Within r2SCAN, wurtzite AlN with Mg and Hf substituting for 25% and 25% of all cations, respectively, and occupying entire [0001] cation columns (σ = 0, Al₂₄Mg₁₂Hf₁₂N₄₈ supercell, monodomain) (remark: not checked against measurements) is found to have a piezoelectric constant e33 of 2.96 C/m², a piezoelectric constant e31 of -0.81 C/m², a piezoelectric constant e15 of -0.19 C/m² and a piezoelectric constant e31,f of a clamped film of -2.55 C/m².

Within PBEsol, ZrO₂ (polar orthorhombic Pca2₁) doped with Sc on 12.5% of the cation sublattice and charge-balanced by vacancies on 3.12% of O sites (coherently strained (001) film, -2% biaxial, disorder represented by one Zr₂₈Sc₄O₆₂ quasirandom cell, single ferroelectric domain, 1-axis long, 3-axis parallel to the fluorite-referenced polarization) (remark: not checked against measurements; the polar phase is strongly distorted) is found to have a piezoelectric constant e33 of 1.98 C/m², a piezoelectric constant e31 of 4.10 C/m², a piezoelectric constant e32 of -2.15 C/m², a piezoelectric constant e15 of 0.52 C/m² and a piezoelectric constant e24 of 1.33 C/m².

Within r2SCAN+rVV10, polar orthorhombic (Pca21) Hf0.5Zr0.5O2 with Mg on 6.25% of the cation sites and Ta on 12.5% of the cation sites (stress-free, one quasi-random Hf13Zr13Ta4Mg2O64 cell, single domain, axis 1 the long one and 3 along the polarization as counted from fluorite) (remark: not checked against measurements) is found to have a piezoelectric constant e33 of -1.56 C/m², a piezoelectric constant e31 of -2.05 C/m², a piezoelectric constant e32 of -1.70 C/m², a piezoelectric constant e15 of -0.28 C/m² and a piezoelectric constant e24 of 0.65 C/m².

Within LDA, wurtzite-type ZnO with lithium substituted on 8.33% and yttrium on 8.33% of the cation sites (unstressed single-domain crystal, disorder represented by a single Zn₄₀Li₄Y₄O₄₈ quasirandom cell) (remark: not checked against measurements) is found to have a piezoelectric constant e33 of 1.61 C/m², a piezoelectric constant e31 of -0.73 C/m², a piezoelectric constant e15 of -0.56 C/m² and a piezoelectric constant e31,f of a clamped film of -1.70 C/m².

Within r2SCAN+rVV10, wurtzite-type Al₀.₆₇Sc₀.₃₃N with calcium substituted on 4.17% and hafnium on 4.17% of the cation sites (unstressed single-domain crystal, disorder represented by a single Al₂₈Sc₁₆Hf₂Ca₂N₄₈ quasirandom cell) (remark: not checked against measurements) is found to have a piezoelectric constant e33 of 2.58 C/m², a piezoelectric constant e31 of -0.72 C/m², a piezoelectric constant e15 of -0.26 C/m² and a piezoelectric constant e31,f of a clamped film of -2.54 C/m².

Sn-doped polar orthorhombic ZrO₂ (Pca2₁) with Sn on 6.25% of cation sites (coherently strained (001) film, +2% biaxial, disorder represented by one Zr₃₀Sn₂O₆₄ quasirandom cell, single ferroelectric domain, 1-axis long, 3-axis parallel to the fluorite-referenced polarization) was studied in r2SCAN+rVV10 (remark: not checked against measurements), where its piezoelectric constant e33 equals -2.43 C/m², its piezoelectric constant e31 equals -3.44 C/m², its piezoelectric constant e32 equals -2.33 C/m², its piezoelectric constant e15 equals -0.57 C/m² and its piezoelectric constant e24 equals 0.53 C/m².

ZrO₂ (polar orthorhombic Pca2₁) doped with Y on 12.5% of the cation sublattice and charge-balanced by vacancies on 3.12% of O sites (coherently strained (001) film, 0% biaxial, disorder represented by one Zr₂₈Y₄O₆₂ quasirandom cell, single ferroelectric domain, 1-axis long, 3-axis parallel to the fluorite-referenced polarization) was studied in PBEsol (remark: not checked against measurements; a more distorted form of the stress-free polar phase is lower), where its piezoelectric constant e33 equals -0.97 C/m², its piezoelectric constant e31 equals -0.25 C/m², its piezoelectric constant e32 equals -1.13 C/m², its piezoelectric constant e15 equals 0.02 C/m² and its piezoelectric constant e24 equals 0.81 C/m².

Within r2SCAN, wurtzite-type GaN with magnesium substituted on 12.5% and tungsten on 4.17% of the cation sites (unstressed single-domain crystal, disorder represented by a single Ga₄₀Mg₆W₂N₄₈ quasirandom cell) (remark: not checked against measurements) is found to have a piezoelectric constant e33 of 0.88 C/m², a piezoelectric constant e31 of -0.39 C/m², a piezoelectric constant e15 of -0.24 C/m² and a piezoelectric constant e31,f of a clamped film of -0.64 C/m².

Within r2SCAN+rVV10, Pca2₁ HfO₂ with Al on 6.25% and W on 3.12% of the cation sites (cell and ions relaxed to zero stress, single Hf₂₉Al₂WO₆₄ SQS cell, single-domain state, 1 along the long axis, 3 along P measured from the fluorite phase) (remark: not checked against measurements) is found to have a piezoelectric constant e33 of -1.72 C/m², a piezoelectric constant e31 of -2.59 C/m², a piezoelectric constant e32 of -1.80 C/m², a piezoelectric constant e15 of -0.44 C/m² and a piezoelectric constant e24 of 0.67 C/m².

Within PBEsol, Pca2₁ ZrO₂ with Si on 3.12% and Sn on 3.12% of the cation sites (cell and ions relaxed to zero stress, single Zr₃₀SiSnO₆₄ SQS cell, single-domain state, 1 along the long axis, 3 along P measured from the fluorite phase) (remark: not checked against measurements) is found to have a piezoelectric constant e33 of -1.93 C/m², a piezoelectric constant e31 of -2.29 C/m², a piezoelectric constant e32 of -2.07 C/m², a piezoelectric constant e15 of -0.41 C/m² and a piezoelectric constant e24 of 1.12 C/m².

polar orthorhombic (Pca21) HfO2 with Y on 6.25% of the cation sites and W on 3.12% of the cation sites (stress-free, one quasi-random Hf29Y2WO64 cell, single domain, axis 1 the long one and 3 along the polarization as counted from fluorite) was studied in r2SCAN (remark: not checked against measurements), where its piezoelectric constant e33 equals -1.36 C/m², its piezoelectric constant e31 equals -2.07 C/m², its piezoelectric constant e32 equals -1.55 C/m², its piezoelectric constant e15 equals -0.31 C/m² and its piezoelectric constant e24 equals 0.63 C/m².

Within HSE06, wurtzite ZnO:Sc with 12.5% cation-site substitution and 6.25% of cation sites vacant for charge compensation (unstressed single-domain crystal, disorder represented by a single Zn₃₉Sc₆O₄₈ quasirandom cell) (remark: not checked against measurements) is found to have a piezoelectric constant e33 of 1.45 C/m², a piezoelectric constant e31 of -0.37 C/m², a piezoelectric constant e15 of -0.30 C/m² and a piezoelectric constant e31,f of a clamped film of -1.20 C/m².

Within LDA, polar orthorhombic (Pca21) HfO2 with Y on 12.5% of the cation sites and compensating vacancies on 3.12% of the O sites ((111) film at -2% biaxial strain, one quasi-random Hf28Y4O62 cell, single domain, axis 1 the long one and 3 along the polarization as counted from fluorite) (remark: not checked against measurements) is found to have a piezoelectric constant e33 of -1.19 C/m², a piezoelectric constant e31 of -0.16 C/m², a piezoelectric constant e32 of -1.02 C/m², a piezoelectric constant e15 of 0.20 C/m² and a piezoelectric constant e24 of 0.75 C/m².

polar orthorhombic (Pca21) ZrO2 with N on 1.56% of the anion sites and Cl on 1.56% of the anion sites (stress-free, Zr32O62NCl cell, single domain, axis 1 the long one and 3 along the polarization as counted from fluorite) was studied in PBEsol (remark: not checked against measurements), where its piezoelectric constant e33 equals -1.54 C/m², its piezoelectric constant e31 equals -1.61 C/m², its piezoelectric constant e32 equals -1.82 C/m², its piezoelectric constant e15 equals -0.28 C/m² and its piezoelectric constant e24 equals 0.74 C/m².

Within PBEsol, wurtzite GaN with Ca on 18.8% of the cation sites and compensating vacancies on 6.25% of the N sites (stress-free, one quasi-random Ga39Ca9N45 cell, single domain) (remark: not checked against measurements; the gap is narrow, which makes responses unsure) is found to have a piezoelectric constant e33 of 1.09 C/m², a piezoelectric constant e31 of -0.46 C/m², a piezoelectric constant e15 of -0.33 C/m² and a piezoelectric constant e31,f of a clamped film of -0.85 C/m².

Within r2SCAN, wurtzite ZnO:Ge with 2.08% cation-site substitution and 2.08% of cation sites vacant for charge compensation (unstressed single-domain crystal, disorder represented by a single Zn₄₆GeO₄₈ quasirandom cell) (remark: not checked against measurements) is found to have a piezoelectric constant e33 of 1.24 C/m², a piezoelectric constant e31 of -0.64 C/m², a piezoelectric constant e15 of -0.49 C/m² and a piezoelectric constant e31,f of a clamped film of -1.26 C/m².